the CH4/Mo(110) adsorption system was studied in rev-vdW-DF2 (remark: this method missed its lab check), where its binding energy to the surface (negative if bound) equals -0.12 eV.